Calculated properties

[r²SCAN] La-Ag-In compound LaAgIn [P-62m]: Ag–In nearest-neighbor distance = 2.91 Å, La–Ag nearest-neighbor distance = 3.22 Å
[r²SCAN] Sc-Cu-In compound Sc2CuIn [Fm-3m]: Sc–Cu nearest-neighbor distance = 2.96 Å, Sc–In nearest-neighbor distance = 2.96 Å
[r2SCAN+rVV10] cesium rubidium scandium bromide Cs2RbScBr6 [Pmmn]: Sc–Br nearest-neighbor distance = 2.63 Å, Rb–Br nearest-neighbor distance = 3.23 Å, Cs–Br nearest-neighbor distance = 3.67 Å
[r2SCAN+rVV10] cesium hafnium chloride Cs2HfCl8 [C2/m]: distance between nearest chlorine atoms = 2.03 Å, Hf–Cl nearest-neighbor distance = 2.43 Å, Cs–Cl nearest-neighbor distance = 3.44 Å
[r²SCAN] Zr-Ti-Au compound Zr2TiAu [Ama2]: Zr–Ti nearest-neighbor distance = 2.67 Å, distance between nearest zirconium atoms = 2.70 Å, Zr–Au nearest-neighbor distance = 2.97 Å
[r2SCAN+U+rVV10] thallium copper vanadium chloride Tl2CuVCl6 [P-3m1]: V–Cl nearest-neighbor distance = 2.40 Å, Cu–Cl nearest-neighbor distance = 2.48 Å, Tl–Cl nearest-neighbor distance = 3.37 Å
[r²SCAN] Sc-Pd-Bi compound ScPd12Bi3 [P4/mmm]: distance between nearest palladium atoms = 2.80 Å, Sc–Pd nearest-neighbor distance = 2.80 Å, Pd–Bi nearest-neighbor distance = 2.88 Å
[r²SCAN] RbP2IO8 [C2/m]: P–O nearest-neighbor distance = 1.48 Å, I–O nearest-neighbor distance = 2.06 Å, Rb–O nearest-neighbor distance = 2.96 Å
[r2SCAN+rVV10] C14H14O2S2 [P-1]: C–H nearest-neighbor distance = 1.08 Å, distance between nearest carbon atoms = 1.37 Å, C–O nearest-neighbor distance = 1.37 Å, C–S nearest-neighbor distance = 1.74 Å
[r²SCAN] Pd-Pt-Al compound Pd8Pt2Al [C2/m]: Pd–Al nearest-neighbor distance = 2.68 Å, distance between nearest palladium atoms = 2.68 Å, distance between nearest platinum atoms = 2.75 Å
[r²SCAN] La-Rh-Al compound La2Rh3Al5 [Ibam]: Rh–Al nearest-neighbor distance = 2.49 Å, La–Al nearest-neighbor distance = 3.15 Å
[r²SCAN] strontium iridium platinum silicide Sr2Ir3PtSi4 [P-4m2]: Ir–Si nearest-neighbor distance = 2.43 Å, Pt–Si nearest-neighbor distance = 2.47 Å, Sr–Ir nearest-neighbor distance = 3.19 Å
[r²SCAN] sodium dysprosium holmium sulfide Na3Dy2HoS6 [C2/m]: Ho–S nearest-neighbor distance = 2.73 Å, Dy–S nearest-neighbor distance = 2.74 Å, Na–S nearest-neighbor distance = 2.91 Å
[r²SCAN] Co-Zn-In compound Co2ZnIn5 [P42/m]: Co–Zn nearest-neighbor distance = 2.54 Å, Co–In nearest-neighbor distance = 2.55 Å
[r²SCAN] nickel palladium telluride Ni2PdTe4 [Fd-3m]: Ni–Te nearest-neighbor distance = 2.59 Å, Pd–Te nearest-neighbor distance = 2.60 Å
[r2SCAN+rVV10] C16H20CoO10 [P-1]: H–O nearest-neighbor distance = 0.98 Å, H–C nearest-neighbor distance = 1.08 Å, C–O nearest-neighbor distance = 1.25 Å, distance between nearest carbon atoms = 1.38 Å, Co–O nearest-neighbor distance = 2.07 Å